DFT results

[DD-r²SCAN + one-dimensional multiphonon theory with HSE06 coupling] α-Al2O3, Ge_Al, net spin 1 μB at charge -2 and 0 μB at charge -3 (remark: one charge is never the lowest (negative U); one vibration describes it poorly; depends on where the coupling is taken; such values missed their lab check badly, and real capture can be far faster): direct nonradiative multiphonon electron capture cross section at T = 300 K, initial charge state -2 = 4.1e-19 cm²
[HSE06 + one-dimensional multiphonon theory] β-Si3N4 (space group P63/m), (B_Si–C_Si) defect complex, net spin 1 μB at charge 0 and 0 μB at charge -1, in a metastable form at charge -1 (remark: the pair isn't bound at some charges; from an extrapolated curve; near or past the s-wave limit, so it only shows fast capture; such values missed their lab check badly, and real capture can be far faster): direct non-radiative multiphonon capture cross-section for holes at 300 K, defect initially in charge state -1 = 1.5e-14 cm², direct non-radiative multiphonon capture cross-section for holes at 150 K, defect initially in charge state -1 = 2.5e-14 cm², Cp (300 K, direct multiphonon capture, defect charge q = -1 before capture) = 1.7e-07 cm³/s, thermal activation energy of σp near 300 K, hole capture by the defect in charge state -1 = -0.01 eV
[HSE06 + one-dimensional multiphonon theory] Si-I, (Ge_Si–N_Si) defect complex, net spin 1 μB at charge 0 and 0 μB at charge -1 (remark: from an extrapolated curve; other routes probably dominate; such values missed their lab check badly, and real capture can be far faster): direct non-radiative multiphonon capture cross-section for holes at 300 K, defect initially in charge state -1 = 3.1e-17 cm², direct non-radiative multiphonon capture cross-section for holes at 150 K, defect initially in charge state -1 = 5.6e-19 cm², direct non-radiative multiphonon capture cross-section for holes at 450 K, defect initially in charge state -1 = 2e-16 cm², Cp (300 K, direct multiphonon capture, defect charge q = -1 before capture) = 4.8e-10 cm³/s, thermal activation energy of σp near 300 K, hole capture by the defect in charge state -1 = 0.14 eV
[HISS + one-dimensional multiphonon theory with HSE06 coupling] wurtzite GaN, (Si_Ga–V_Ga) defect complex, net spin 1 μB at charge -1 and 0 μB at charge -2 (remark: such values missed their lab check badly, and real capture can be far faster): direct nonradiative multiphonon electron capture cross section at T = 300 K, initial charge state -1 = 6.6e-22 cm²
[DD-r²SCAN + one-dimensional multiphonon theory with HSE06 coupling] monoclinic HfO2 (space group P21/c), (V_O–H_i) defect complex, on the O site with 3 Hf neighbours at a mean 2.08 Å, net spin 0 μB at charge +1 and 1 μB at charge 0 (remark: one charge is never the lowest (negative U); from an extrapolated curve; other routes probably dominate; near or past the s-wave limit, so it only shows fast capture; such values missed their lab check badly, and real capture can be far faster): direct nonradiative multiphonon electron capture cross section at T = 300 K, initial charge state +1 = 4.3e-14 cm²
[HISS + one-dimensional multiphonon theory with HSE06 coupling] 4H-SiC, defect pair of a substitutional vanadium impurity at the Si site and a H interstitial defect, on the hexagonal site of Si, net spin 2 μB at charge 0 and 1 μB at charge -1, in a metastable form at charge 0 (remark: a lower electronic state was found; one vibration describes it poorly; such values missed their lab check badly, and real capture can be far faster): direct nonradiative multiphonon electron capture cross section at T = 300 K, initial charge state 0 = 1.7e-14 cm²